First-principles data

| Crystal | Symmetry | Case | Method | Result |
|---|---|---|---|---|
| Ti6TlSb | Pm-3 | - | r2SCAN meta-GGA | density 7.09 g/cm³; energy above competing phases 8 meV/atom; cohesive energy 4.34 eV/atom; states at Fermi level 1.04 per eV per atom |
| TaCo2Al5 | I4/mmm | - | r2SCAN meta-GGA | bulk modulus 162 GPa |
| BCoEr(001) surface | No. 129 | spin polarization neglected | r2SCAN meta-GGA | surface energy 0.91 J/m² |
| AgF5Mg2 | No. 65 | - | HSE06 hybrid DFT | computed band gap 4.82 eV |
| Ba3O7V2 | No. 139 | - | r²SCAN+U | computed least direct gap 0.77 eV |
| τ4-Al3FeSi2 | No. 60 | - | r2SCAN meta-GGA | shear modulus 90 GPa; Young's modulus 217 GPa |
| GeMoO4 | I41md | - | HSE06 hybrid DFT | computed band gap 0.50 eV |
| BeFePt2(114) surface | No. 139 | - | r2SCAN meta-GGA | work function 4.46 eV |
| Cu2GeS3TeZn | No. 8 | - | HSE06 hybrid DFT | computed band gap 1.17 eV |
| GaMn5 | No. 65 | - | r2SCAN meta-GGA | largest atomic moment 3.84 μB; magnetisation 0.00 T; size of the spin polarisation at Fermi level 0.00 %; lead of parallel spins over the best other order -144 meV per magnetic atom |
| CaNiO6Si2 clinopyroxene | - | - | r²SCAN+U | computed band gap 4.71 eV |
| AgAlCd2Te4 | No. 121 | - | r²SCAN+rVV10 | net magnetic moment 0.00 μB per atom |